First-principles data

With DFT (r2SCAN), we obtain for BaCaMg4Sb4 in Cmmm (1 + 1 superlattice) a mean atomic volume of 29.6 Å³ per atom. Calculations on CaLaTeSe in P4/mmm (1 + 1 superlattice) with DFT (r2SCAN) yield a theoretical density of 5.196 g cm⁻³, a mean nearest-neighbour distance of 3.090 Å, a cell parameter a of 4.465 Å, a c-axis lattice parameter of 6.180 Å, a mean Se–neighbor distance (6 nearest neighbors) of 3.135 Å and a mean Te–neighbor distance (6 nearest neighbors) of 3.135 Å. With DFT-PBEsol, we obtain for Ga2SnBi2 in I4/mmm an optical reflectivity at a wavelength of 589 nm of 84.06 %, a refractive index at a wavelength of 589 nm of 1.875, an imaginary part of the refractive index at 589 nm of 6.229, a refractive index at a wavelength of 193 nm of 0.339 and an imaginary part of the refractive index at 193 nm of 2.071. Calculations on LaScZr2P4 in P21/m (2 + 2 superlattice) with PET-OMat-S (machine-learned potential) yield a ΔE_f of -1.43 eV per atom.